Simulation summary

r2SCAN molecular dynamics gives one impact of a neutral 50 eV Ar atom on α-quartz SiO2(0001) with 9.7 geminal silanols per nm², after 6.3 exchanges per nm² of OH for Cl (incident along the normal, on a line that passes 1.52 Å from Cl 0.7 Å above the top and 1.33 Å from O 2.2 Å below the top, slab at 0 K) (remark: the total energy wasn't well conserved; one trajectory, not a mean) a maximum recoil energy Er,max of Si slab atoms of 3.96 eV, a maximum recoil energy Er,max of O slab atoms of 10.15 eV, a maximum recoil energy Er,max of Cl slab atoms of 5.16 eV and a maximum recoil energy Er,max of H slab atoms of 0.29 eV.